DFT results

With ωB97M-V/SMD//B3LYP-D4, we obtain for the first intermediate in the aqueous cleavage of the Si-N bond of Si(OH)3-NH2 (a cluster model of silicon nitride) by water (helped by ethylenediamine) (3 further explicit waters, etchant at 1 mol/L, associative path; at this point: adduct) a Wiberg bond order between the central Si and the leaving N of 0.37, a partial charge on the central Si from IAO population analysis of 1.82 e and an IAO-derived partial atomic charge on the N being displaced of -0.76 e.
Calculations on dinickel silicide [Pnma, #62] with optB88-vdW yield a change in equilibrium volume relative to rev-vdW-DF2 of 1.9 %.
With r2SCAN+rVV10//rev-vdW-DF2, we obtain for O₂* dissociation to 2 O* on CO/Rh(111) at a coverage of 6.0 CO/nm² (surface cell area 1.01 nm²) (remark: not checked against measurements; the slab's lower magnetic state isn't used) a reaction energy with each species adsorbed separately of -2.43 eV.
Calculations on C₂H₄ adsorbed on the Mo (321) facet with detailed balance with unit sticking on r2SCAN+rVV10//rev-vdW-DF2 (remark: the same calculation in rev-vdW-DF2 missed its lab check on binding energies) yield a log10 k_des (s⁻¹) at 200 °C of -5.3, a log10 k_des (s⁻¹) at 300 °C of -1.4 and a log10 k_des (s⁻¹) at 400 °C of 1.4.